Computed values

| formula | space group | system | theory | result |
|---|---|---|---|---|
| anti-NiAs-type niobium(III) nitride | - | hydrogen replacing nitrogen (HN), 1 in every 18 substituted | SOGGA | density of states within about 0.4 eV of the Fermi energy 0.304 states/eV per atom |
| O12VY6 | R-3 | neutral interstitial copper atom (Cu_i), 38 atoms/cell | optPBE-vdW | density of states within about 0.4 eV of the Fermi energy 0.081 states/eV per atom; degree of spin polarisation around EF -78.31 %; net spin magnetic moment per cell 1.002 μB; maximum site-projected spin moment 0.538 μB |
| CaMg2Cu2 | C2/m | neutral B interstitial, 45-atom cell | vdW-DF3-opt2 | density of states within about 0.4 eV of the Fermi energy 0.467 states/eV per atom |
| Hf5Te4 | I4/m | scandium replacing hafnium (ScHf) (13-fold site), 1 in every 15 substituted | r2SCAN+rVV10+SOC | density of states within about 0.4 eV of the Fermi energy 0.586 states/eV per atom |
| B2 RuV | - | lithium replacing vanadium (Li_V), 1 in every 16 substituted | hybrid DFT (HSE06) | density of states within about 0.4 eV of the Fermi energy 0.848 states/eV per atom |
| Ga5IrZr | P4/mmm | hafnium replacing zirconium (HfZr), 1 in every 4 substituted | DFT (PBEsol) | density of states within about 0.4 eV of the Fermi energy 0.377 states/eV per atom |
| Hf5In | P4/mmm | - | vdW-DF3-opt2 | density of states within about 0.4 eV of the Fermi energy 1.108 states/eV per atom |
| HfSe3TeTi | P3m1 | bismuth replacing tellurium (BiTe), 1 in every 4 substituted | r2SCAN+SOC | density of states within about 0.4 eV of the Fermi energy 0.396 states/eV per atom |
| rhombohedral LaNiO3 | - | scandium replacing nickel (ScNi), 1 in every 8 substituted | DFT (r2SCAN) | density of states within about 0.4 eV of the Fermi energy 0.109 states/eV per atom; degree of spin polarisation around EF 92.72 %; net spin magnetic moment per cell 7 μB; maximum site-projected spin moment 1.237 μB |
| Al3Ti2Zn | P63/mmc | - | hybrid DFT (HSE06) | density of states within about 0.4 eV of the Fermi energy 0.450 states/eV per atom |
| C3Nb5Ta | R3 | - | DFT (r2SCAN) | density of states within about 0.4 eV of the Fermi energy 0.370 states/eV per atom |
| D022 niobium trialuminide | - | indium replacing aluminum (InAl) (site 2 of 2), with 2.08% indium | DFT (PBEsol) | density of states within about 0.4 eV of the Fermi energy 0.175 states/eV per atom |
| Ag5Al10Cd | Cm | two solute atoms far from each other | SCAN | density of states within about 0.4 eV of the Fermi energy 0.331 states/eV per atom |
| Nb14VPt | P4/mmm | Mo substituting for Nb (site 1 of 5), 1 in 28 | DFT-LDA | density of states within about 0.4 eV of the Fermi energy 1.066 states/eV per atom |
| Mg6NSi2 | Fm-3m | tin replacing magnesium (SnMg), 1 in every 48 substituted | DFT-LDA | density of states within about 0.4 eV of the Fermi energy 0.316 states/eV per atom |
| FeIr6Pt | P4/mmm | cobalt replacing iridium (CoIr) (next to 2 Fe, 8 Ir and 2 Pt), 1 in every 24 substituted | DFT (r2SCAN) | density of states within about 0.4 eV of the Fermi energy 1.014 states/eV per atom; degree of spin polarisation around EF 11.38 %; net spin magnetic moment per cell 15.78 μB; maximum site-projected spin moment 3.218 μB |
| FeMn2Ni8Pd | Amm2 | neutral antisite iron on the nickel sublattice (FeNi) (site 5 of 5), 24 atoms/cell | DFT (PBEsol) | density of states within about 0.4 eV of the Fermi energy 0.960 states/eV per atom; degree of spin polarisation around EF -4.95 %; net spin magnetic moment per cell 30.64 μB; maximum site-projected spin moment 3.323 μB |
| CGe4SiSn2 | Pm | - | N12 | density of states within about 0.4 eV of the Fermi energy 0.183 states/eV per atom; energy of mixing ΔE_mix (reference states: Sn2Ge5C and Sn2Si5C, both in space group Pm) -11.99 meV/atom |
| BiC2GeHf4 | P-6m2 | silicon replacing germanium (SiGe), 1 in every 4 substituted | hybrid DFT (HSE06) | density of states within about 0.4 eV of the Fermi energy 0.348 states/eV per atom |
| GeLa5Rh2 | Fmmm | gallium replacing germanium (GaGe), 1 in every 4 substituted | DFT (PBEsol) | density of states within about 0.4 eV of the Fermi energy 0.934 states/eV per atom |
| AsNbSe5 | - | molybdenum replacing niobium (MoNb) in a sheet, 1 in every 4 substituted | HSE12s | density of states within about 0.4 eV of the Fermi energy 0.257 states/eV per atom |
| palladium ditelluride | P-3m1 | iridium replacing palladium (IrPd), with 16.7% iridium | DFT (r2SCAN) | density of states within about 0.4 eV of the Fermi energy 0.408 states/eV per atom |
| CN5Ta2W4 | P3m1 | titanium replacing tungsten (TiW) (site 1 of 4), with 25% titanium | WC | density of states within about 0.4 eV of the Fermi energy 0.335 states/eV per atom |
| CoGa3Ge2Sc3 | P31m | copper replacing germanium (CuGe), 1 in every 6 substituted | DFT (r2SCAN) | density of states within about 0.4 eV of the Fermi energy 0.309 states/eV per atom |
| MgPdY | P-62m | silver replacing magnesium (AgMg), 1 in every 9 substituted | DFT (PBEsol) | density of states within about 0.4 eV of the Fermi energy 0.719 states/eV per atom |
| AlPt2 | I4/mmm | - | DFT (PBEsol) | density of states within about 0.4 eV of the Fermi energy 0.360 states/eV per atom |
| Nb3Se4 | P63/m | - | DFT (PBEsol) | density of states within about 0.4 eV of the Fermi energy 0.410 states/eV per atom |
| Cu3Sn | P63/mmc | gallium replacing copper (GaCu), 1 in every 18 substituted | hybrid DFT (HSE06) | density of states within about 0.4 eV of the Fermi energy 0.199 states/eV per atom |
| AlB2-type TiB2 | P6/mmm | Rh substituting for Ti, 1 in 8 | r2SCAN-L | density of states within about 0.4 eV of the Fermi energy 0.238 states/eV per atom |
| CuLa4Pt3 | Pmm2 | - | BEEF-vdW | density of states within about 0.4 eV of the Fermi energy 0.841 states/eV per atom |
| Al4Co2TaTi | Pmm2 | niobium replacing tantalum (NbTa), 1 in every 4 substituted | AM05 | density of states within about 0.4 eV of the Fermi energy 0.549 states/eV per atom |
| HfZr2 | P-62m | Ta substituting for Zr (next to 6 Hf and 6 Zr), 25% Ta | AM05 | density of states within about 0.4 eV of the Fermi energy 1.196 states/eV per atom |